Calculated properties

- YCrGeO5 (Pbam): r2SCAN+U magnetic moment per atom 0.00 μB per atom
- Ta2Mn3O8 (I4_1/a, tetragonal): r2SCAN+U magnetic moment per atom 0.00 μB per atom
- SnMnY2O6 (R3, rhombohedral): r2SCAN+U magnetic moment per atom 0.00 μB per atom
- Zr2FeSi (Amm2): r²SCAN magnetic moment per atom 0.00 μB per atom